According to r²SCAN, orthorhombic B$_3$Zr$_2$ in No. 63 has a DOS near E$_F$ (about ±0.2 eV) of 0.356 states/eV per atom.
According to r²SCAN, tetragonal Co$_4$Ni$_4$Pt in No. 139 (+2.4% [100] uniaxial strain) has a DOS near E$_F$ (about ±0.2 eV) of 0.880 states/eV per atom, a spin polarization around the Fermi energy of -67.67 %, a largest local magnetic moment (spin contribution) of 1.977 μ_B, a strain energy of 4.820 meV atom⁻¹ and a uniaxial normal stress (compression negative) of 5.140 GPa.
At the N12-SX level, BaMg2LaFe in P4/mmm shows a DOS near E$_F$ (about ±0.2 eV) of 0.486 states/eV per atom.
At the TPSS level, hexagonal OZr (biaxially strained by +0.5% in the (0001) plane) shows a DOS near E$_F$ (about ±0.2 eV) of 0.050 states/eV per atom.
At the r2SCAN+D3(BJ) level, YPd2Zn3 in P6/mmm shows a DOS near E$_F$ (about ±0.2 eV) of 0.511 states/eV per atom.
According to rSCAN, Ga3AlN2As2 in Pm has a DOS near E$_F$ (about ±0.2 eV) of 0.021 states/eV per atom.
At the r²SCAN level, rhombohedral B$_3$N$_2$VZr$_4$ in No. 166 shows a DOS near E$_F$ (about ±0.2 eV) of 0.239 states/eV per atom.
At the HSE level, monoclinic PdTa$_5$ in No. 12 shows a DOS near E$_F$ (about ±0.2 eV) of 0.557 states/eV per atom.
According to r²SCAN, Rh7Sn3 in C2/m has a DOS near E$_F$ (about ±0.2 eV) of 0.593 states/eV per atom.
At the DFT-LDA level, ZrNi2Si2 in I4/mmm (-2% biaxial strain in the (100) plane) shows a DOS near E$_F$ (about ±0.2 eV) of 0.533 states/eV per atom.
At the HSE level, tetragonal AlPbY$_4$Zn$_4$ in No. 83 (biaxially strained by -1.6% in the (100) plane) shows a DOS near E$_F$ (about ±0.2 eV) of 0.406 states/eV per atom, a strain energy of 5.513 meV atom⁻¹ and an avg. in-plane stress (+ = tension) of -2.415 GPa.
According to MVS, tetragonal Ag$_9$Li in No. 83 has a DOS near E$_F$ (about ±0.2 eV) of 0.270 states/eV per atom.
At the WC level, tetragonal Ir$_2$MgSn$_2$ in No. 129 (remark: doubtful) shows a DOS near E$_F$ (about ±0.2 eV) of 0.315 states/eV per atom.
At the LAK level, hexagonal Co$_6$MoTi in No. 187 (at p = 16 GPa) shows a DOS near E$_F$ (about ±0.2 eV) of 0.671 states/eV per atom.
At the SCAN level, cubic CoNi$_2$Sn in No. 216 shows a DOS near E$_F$ (about ±0.2 eV) of 0.682 states/eV per atom, an average Fermi velocity of 5.051 10⁵ m/s, a spin polarization around the Fermi energy of -35.65 % and a largest local magnetic moment (spin contribution) of 1.729 μ_B.
At the LAK level, trigonal Al$_2$AsGa$_2$N$_3$ in No. 156 (-1.2% [0001] uniaxial strain) shows a DOS near E$_F$ (about ±0.2 eV) of 0.077 states/eV per atom.
According to DFT-LDA, cubic Au$_2$InMg in No. 225 has a DOS near E$_F$ (about ±0.2 eV) of 0.276 states/eV per atom and an average Fermi velocity of 12.84 10⁵ m/s.
According to r²SCAN, orthorhombic Co$_2$Mg$_4$SrY in No. 38 (remark: doubtful: a missing or small moment may come from starting with too little spin, or none) has a DOS near E$_F$ (about ±0.2 eV) of 0.781 states/eV per atom.
At the optB88-vdW level, PtPdSi2 in P21/m (+3.6% biaxial strain in the (010) plane) shows a DOS near E$_F$ (about ±0.2 eV) of 0.278 states/eV per atom, a strain energy of 21.45 meV atom⁻¹ and an avg. in-plane stress (+ = tension) of 5.670 GPa.
According to r²SCAN, tetragonal CoCr$_4$Zr in No. 123 (remark: doubtful) has a DOS near E$_F$ (about ±0.2 eV) of 0.725 states/eV per atom, a spin polarization around the Fermi energy of 52.55 % and a largest local magnetic moment (spin contribution) of 2.657 μ_B.
According to AM05, hcp Fe in No. 194 has a DOS near E$_F$ (about ±0.2 eV) of 1.179 states/eV per atom and an average Fermi velocity of 3.671 10⁵ m/s.
At the rev-vdW-DF2 level, trigonal HfS$_3$SnTe in No. 156 (at the lattice parameters of SnPtS$_3$Te) shows a DOS near E$_F$ (about ±0.2 eV) of 0.312 states/eV per atom.
According to OFR2, hexagonal FeGeMn in No. 194 (at p = 9 GPa) has a DOS near E$_F$ (about ±0.2 eV) of 0.593 states/eV per atom, a spin polarization around the Fermi energy of -3.02 % and a largest local magnetic moment (spin contribution) of 2.374 μ_B.
According to BEEF-vdW, orthorhombic Co$_2$Ni$_4$Pt in No. 44 has a DOS near E$_F$ (about ±0.2 eV) of 1.156 states/eV per atom, a spin polarization around the Fermi energy of -73.23 % and a largest local magnetic moment (spin contribution) of 1.771 μ_B.